First-principles data

| compound | space group | case | theory | dNN(H) at the dislocation core, q = 0 [Å] | Löwdin Q(H), core site, charge state 0 [e] | Hirshfeld magnetic moment of H at the dislocation core in charge state 0 [μ_B] | distance from the dislocation core center to the most stable site, q = 0 [Å] | Voronoi excess volume, before segregation, of its most favourable core site at charge 0 [%] |
|---|---|---|---|---|---|---|---|---|
| Si | Fd3̄m | H interstitial at the vacancy-type Frank partial, Burgers vector 1/3⟨111⟩, line along ⟨110⟩, fault plane (111), core structure: 5/7 ring, with every atom fourfold, one defect per 15.4 Å of line | r2SCAN | 1.50 | -0.08 | 0.02 | 2.5 | 3.1 |